Rb3TaO8 (I-42m, no. 121), neutral vacancy on the Rb sublattice (12-fold site), supercell size: 24 atoms by r2SCAN → total spin magnetic moment of the cell 1 Bohr magnetons, largest local spin magnetic moment μ_spin 0.113 Bohr magnetons
Hf4Zr3Sn (Pmm2), neutral Zr vacancy (site 1 of 3), 32-atom cell, from the pure elements by MACE-MPA-0 (machine-learned potential) → formation enthalpy 2.66 eV
In2AlGaN4 (Pm, no. 6) by CHGNet 0.3.0 (machine-learned potential) → incompressibility 138 GPa
Al2GaAs3 (Cmc2_1, no. 36) by PBE → density 4.093 g/cm3, ⟨d_NN⟩ 2.478 Å, lattice parameter along the a axis 12.13 Å, length of lattice vector b 7.003 Å, cell length c 6.654 Å, avg. distance from Ga to its 4 NNs 2.489 Å
HfNbN2 (P-6m2), W substituting for Nb, 11.1% W by PBE → mean density of states in a window of roughly ±0.4 eV centred on E_F 0.357 states/eV per atom
TiW (Cmmm, no. 65) by PBE → mean density of states in a window of roughly ±0.2 eV centred on E_F 1.347 states/eV per atom, Fermi-surface average of v_F 4.130 10⁵ m/s
NbW2Si6 (Fmmm, no. 69), (0 0 1) facet, d_slab = 6.8 Å by PET-OMAD-S (machine-learned potential) → surface formation energy 2.28 J/m²
Si5C2Ge3 (I-4m2) by PET-OMAD-S (machine-learned potential) → atomic volume 16.1 Å³ per atom